Computed values

DFT (r2SCAN) run on MoW2Si4Ge2 (C2, monoclinic), (001)-oriented surface, slab thickness = 20.1 Å (remark: doubtful: it includes the strain energy of another functional's geometry) finished: surface energy σ = 1.58 J m-2
DFT (PBE) run on HfNbN2 (P-6m2) finished: lattice parameter along the a axis = 3.049 Å, c-axis length = 5.551 Å, theoretical density = 11.12 g/cm^3, average nearest-neighbor distance = 2.231 Å, minimum nearest-neighbour distance = 2.219 Å
DFT (PBEsol) run on ScInO3 (R3c) finished: electron band mass = 0.39 m_0
DFT (r2SCAN) run on Zn2Mg3O5 (C2/m, monoclinic), neutral V(Zn), pure-element reservoirs, 30-atom supercell (remark: doubtful: it includes the strain energy of another functional's geometry) finished: defect formation enthalpy ΔHf = 5.31 eV
DFT (PBEsol) run on InGe14Si3 (P31m), close pair (remark: doubtful: the reference from which the result counts may be unsound) finished: defect pairing energy (negative when pairing is favourable) = 0.391 eV
MACE-MPA-0 (machine-learned potential) run on Pd6Si2Ge (P-6, hexagonal) finished: V/N = 14.8 Å³ per atom
DFT (PBEsol) run on Ga2Al2N3P (P3m1), Si substituting for P, 1 in 4 finished: density of states N(E) averaged over approximately EF ± 0.4 eV = 0.094 states/eV per atom
PET-OMat-S+D3(BJ) (machine-learned potential) run on O1-NiO2, ultrathin sheet, 2-layer stack finished: energy of cleavage = 0.46 J m-2
r2SCAN+D3(BJ)-ATM run on CdMgCl4 (C2/m) finished: V/N = 23.7 Å³ per atom
DFT (PBE) run on PtPdTe2S2, ultrathin sheet finished: valence band maximum below the vacuum level = 4.93 eV
DFT-LDA run on ZnNiLa (P-62m, hexagonal), (10-10)-oriented surface, slab thickness = 18.9 Å (remark: doubtful: it includes the strain energy of another functional's geometry) finished: surface energy σ = 1.40 J m-2
DFT (r2SCAN) run on hcp Pb, (0001)-oriented surface, slab thickness = 14.6 Å (remark: doubtful: it includes the strain energy of another functional's geometry) finished: surface energy σ = 0.34 J m-2; vs lab value: Pb (Fm-3m): mean surface energy = 0.56 J/m² (generally measured just below melting point)
PET-OMAD-S (machine-learned potential) run on Mo4Se7Te (Pm, monoclinic), neutral V(Se) (site 5 of 7), pure-element reservoirs, 24-atom supercell (remark: doubtful: it includes the strain energy of another functional's geometry) finished: defect formation enthalpy ΔHf = 3.03 eV
MACE-MPA-0 (machine-learned potential) run on NbVO4 (Imm2, orthorhombic) (remark: without LO-TO splitting) finished: highest-frequency Γ mode without LO–TO splitting = 867 1/cm
SevenNet-l3i5+D3(BJ) (machine-learned potential) run on SnSb2Se2Te2 (R3m) finished: polycrystalline shear modulus in the Voigt-Reuss-Hill approximation = 16.84 GPa, polycrystalline Young's modulus (Hill) = 44.73 GPa, elastic tensor component C11 = 71.28 GPa, elastic tensor component C12 = 31.45 GPa, elastic tensor component C13 = 34.81 GPa, elastic tensor component C33 = 50.29 GPa
Stillinger-Weber (force field) run on Zn2CdSe3 (Imm2, orthorhombic), (010)-oriented surface, slab thickness = 6.2 Å finished: surface energy σ = 0.91 J m-2